First-principles data

CsK3Ag2SbBi (Pm) / PET-MAD-S 1.6 (machine-learned potential) / ΔH_f: -0.46 eV per atom